Computed values

Q: What does DFT (LDA) give for TaReS2Te2 (P3m1) (+1.5% biaxial strain in the (0001) plane, other dimensions held)?
A: The density of states within about 0.2 eV of the Fermi level is 0.841 states/eV per atom.

Task: estimate the DFT-PBEsol result for Ta₂ReRu (Fm3̄m).
Answer: density of states within about 0.2 eV of the Fermi level 0.648 states/eV per atom and mean Fermi velocity 4.622 10⁵ m/s

Task: estimate the r²SCAN+rVV10 result for GeSi₃C₃Sn (P3m1) (P = 6 GPa).
Answer: density of states within about 0.2 eV of the Fermi level 0.201 states/eV per atom

Q: What does DFT-r2SCAN give for PtNi₃Zn₄ (R3)?
A: The density of states within about 0.2 eV of the Fermi level is 0.461 states/eV per atom.